compound & symmetry & case & functional & remark & result \\
\hline
amorphous mixed oxide of indium, gallium and zinc in the atomic proportions 1:1:4 & - & O atom (bonded to 1 In, 2 Ga and 1 Zn at 1.86 to 2.17 Å), defect-free, quenched sample 6 & r2SCAN & such values missed their lab check; a learned potential made the glass & ¹⁷O C_Q -2.30 MHz; asymmetry parameter of the nuclear quadrupole interaction 0.48 \\
rutile GeO2 & P4_2/mnm & Os atom occupying a Ge lattice site (Os_Ge), charge +1, spin 3/2, about D2h symmetry, nucleus: O with 3 Ge at 1.88 to 1.91 Å, 3.45 Å from the atom with the most spin, mean of 4 alike & HSE06 & the ground state is unsure & principal component of A(¹⁷O) with the smallest absolute value -2.14 MHz; ¹⁷O HFC principal value Aii (second largest in magnitude) -2.33 MHz; ¹⁷O HFC principal value Aii (greatest in magnitude) -3.78 MHz; A_iso^core(¹⁷O) 0.45 MHz \\
amorphous In-Ga-O with In:Ga = 1:2 & - & 108 O atoms, defect-free, quenched sample 7 & r2SCAN & not checked against measurements; a learned potential made the glass & SD over atoms of the O 1s chemical shift (initial state) 0.37 eV; minimum minus mean O 1s binding energy in the initial-state approximation -0.91 eV; highest initial-state O 1s binding energy minus the mean for the same atoms 1.10 eV \\
O vacancy near the interface of orthorhombic HfO2(100) on amorphous Al2O3 & - & 1.3 Å into the amorphous Al2O3 from interface 1, at a site bonded to 3 Al & HSE06 & one site in one model; a metastable level; includes a wider rearrangement of the stack; not converged with the cell's size; a lower structure may be missing; this method missed its lab check; includes rebonding & optical charge transition level from +1 to +2 with respect to the VBM of orthorhombic-phase HfO2, positive upward 1.58 eV; reorganisation energy released in charge state +2 after vertical charge transition from +1 2.97 eV; mass-weighted structural difference between the equilibrium geometries in charge states +2 and +1 17.7 amu^½ Å \\
B3 AlP & - & B atom occupying a P lattice site (B_P), neutral, 2 unpaired electrons, 1e20 defects/cm³ & HSE06 (partly with r²SCAN force constants) + T-matrix and Boltzmann transport & the same calculation in r2SCAN missed its lab check; leaves out scattering by the defect's spin or reorientation; rough, as its electronic state depends on the k-points; rough, as an atom is too loosely held to be harmonic & avg. phonon-defect relaxation rate 1/τ_def (f = 1 THz) 3.3 ns⁻¹; avg. phonon-defect relaxation rate 1/τ_def (f = 1.5 THz) 59 ns⁻¹; avg. phonon-defect relaxation rate 1/τ_def (f = 2 THz) 270 ns⁻¹; avg. phonon-defect relaxation rate 1/τ_def (f = 3 THz) 110 ns⁻¹; avg. phonon-defect relaxation rate 1/τ_def (f = 4 THz) 66 ns⁻¹; avg. phonon-defect relaxation rate 1/τ_def (f = 6 THz) 43 ns⁻¹ \\
surface step H2* + F* → HF* + H* on Si-terminated HfSi(210) (axes b < c < a) & - & - & rev-vdW-DF2 & this method missed its lab check & activation energy relative to the separately adsorbed reactants 1.62 eV \\
SiI3OCH3* → SiI2OCH3* + I* on O-precovered, Si-terminated NbSi2(10-12) (11.7 O/nm²) & - & 1.53 nm² cell & rev-vdW-DF2 & this method missed its lab check on clean surfaces' barriers; the surface itself rearranges; the layer rearranges into a lower form than its reference; the layer rearranges into a higher form than its reference, and a lower one may exist; the layer has a lower arrangement that the search missed; may include a further rebuilding of the surface & Ea of the reverse step, with the products adsorbed apart as the reference 2.01 eV \\
amorphous In-Ga-Zn oxide (In:Ga:Zn = 5:1:6) & - & O atom (neighbours Zn at 1.94 Å (which has 4 O), Zn at 1.94 Å (4 O), In at 2.14 Å (6 O); 3.61 Å from the defect) at an O vacancy (charge 0; the missing O was bonded to 1 In and 3 Zn; nearest metals In at 1.8 Å, Zn at 1.9 Å, Zn at 2.1 Å, Zn at 2.7 Å and Zn at 3.7 Å) & LAK with a full core hole on r²SCAN geometries & such values missed their lab check; a learned potential made the glass & O K-edge XANES onset shift (same atom, with defect minus without) -0.08 eV; O K-edge XANES centroid shift (same atom, with defect minus without) 0.34 eV \\
MgO & - & Ti atom occupying a Mg lattice site (Ti_Mg), charge +1, 1 unpaired electron, no free-carrier scattering, 1e20 defects/cm³, 300 K, relaxation-time approximation & PBEsol (partly with r²SCAN force constants) + T-matrix and Boltzmann transport & the same calculation in r2SCAN missed its lab check on dopants that give free carriers; the defect's scattering is probably a little low; leaves out scattering by the defect's spin or reorientation; sensitive to a small gap between the defect's levels & vibrational frequency below which modes carry 50% of the phonon heat flux 6.1 THz; phonon MFP at 50% thermal conductivity accumulation 34 nm \\
amorphous mixed oxide of indium, gallium and zinc in the atomic proportions 10:1:1 & - & In atom (bonded to 5 O at 2.11 to 2.26 Å), defect-free, quenched sample 5 & r2SCAN & such values missed their lab check, which had only other elements; a learned potential made the glass & quadrupole coupling constant C_Q of ¹¹⁵In 147 MHz; asymmetry parameter of the nuclear quadrupole interaction 0.08 \\
amorphous In-Ga-O with In:Ga = 3:1 & - & Ga atom (bonded to 4 O at 1.78 to 1.93 Å), defect-free, quenched sample 6 & r2SCAN & such values missed their lab check; a learned potential made the glass; the sign means little, as η is near 1 & ⁷¹Ga quadrupolar coupling constant C_Q 20.8 MHz; asymmetry parameter of the nuclear quadrupole interaction 0.97 \\
Mo3Si & Pm-3n & interstitial Br, under 1 bar of Br2, if no compound forms & RPBE on rescaled r²SCAN geometries & not checked against measurements; the small cell strains the interstitial, raising its energy & common logarithm of the equilibrium Br-to-host atom ratio in solid solution at 100 °C -137.4; common logarithm of the equilibrium Br-to-host atom ratio in solid solution at 400 °C -78.3; common logarithm of the equilibrium Br-to-host atom ratio in solid solution at 800 °C -50.9 \\
wurtzite GaN & P63mc & B on Ga's site next to Cd on Ga's site, in its lowest form at each charge & DD-r²SCAN & not checked against measurements & relaxation volume in charge state 0 -4.0 Å^3; biaxial strain coefficient of the formation energy, (001) plane, tensile strain positive, charge state q = 0 80 meV/%; minimum ∂E_form/∂ε over orientations, uniaxial tension along [100] with lateral relaxation, charge state 0 9 meV/%; rate of change of the formation energy with uniaxial-stress tensile strain along [100], q = 0, highest value over orientations 55 meV/% \\
regular Si-Si bond with 2 added H atoms near the Si4O5N2/Si(001) interface & - & 0.1 Å into the amorphous Si4O5N2 from interface 2 & HSE06 & one site in one model; one charge is only metastable; the passivant doesn't stay bonded at the defect; the defect moves or rebonds away from this site; includes a wider rearrangement of the stack; this method missed its lab check & thermodynamic transition level ε(+1/0) relative to the Si valence band maximum -0.76 eV \\
single cobalt adatom at an A-type step, with its square microfacet, on Au(111) & - & - & transition-state theory on RPBE with r²SCAN+rVV10's prefactor & the same calculation in r2SCAN+rVV10 missed its lab check on barriers & Γ_edge per path for hops along the step foot at 25 °C 1000 s⁻¹; Γ_edge per path for hops along the step foot at 100 °C 88000 s⁻¹; Γ_edge per path for hops along the step foot at 250 °C 1.4e+07 s⁻¹; Γ_edge per path for hops along the step foot at 400 °C 2.4e+08 s⁻¹ \\
α-cristobalite SiO2(101) with 4.9 single silanols per nm² & - & band of the torsion of OH bonded to Ge (mixed with the torsion of OH bonded to Si; the lower in wavenumber of 2 such; one mode per cell) at the reacting site after the step Ge-O-H* + Hf(NMe2)4 → Ge-O-Hf(NMe2)3* + HNMe2 (earlier: GeCl4 binds at O-H and loses Cl as HCl, then H2O replaces the grafted group's Cl with OH, releasing HCl (three times)), 1.6 nm² cell & PBEsol & not checked against measurements; the product may have lower forms; less sure, as it couples to atoms that were held; rough, from few k-points & IR intensity per cell summed over both in-plane directions 25 km/mol \\